DFT results

DFT-LDA run on B4N2AsP (R3m) finished: density of states within about 0.2 eV of the Fermi energy = 0.060 states/eV per atom
rev-vdW-DF2 run on HfZrN2 (Pmmn) finished: density of states within about 0.2 eV of the Fermi energy = 0.236 states/eV per atom
DFT (PBEsol) run on Ni (Fm-3m), (110) surface, 3.7 Å film finished: density of states within about 0.2 eV of the Fermi energy = 1.834 states/eV per atom, spin polarisation of the electronic states near the Fermi level = -82.97 %, maximum site-projected spin moment = 0.833 Bohr magnetons
DFT-LDA run on Si4CGe3 (Cm), (0 1 0) surface, thickness t = 9.2 Å finished: density of states within about 0.2 eV of the Fermi energy = 0.265 states/eV per atom